Computed values

crystal & space group & case & functional & root-mean-square displacement of Ir along one axis at 298 K by r2SCAN [Å] \\
\hline
RbIr$_{2}$P$_{2}$ & I4/mmm & element: Ir & r2SCAN, harmonic & 0.074 \\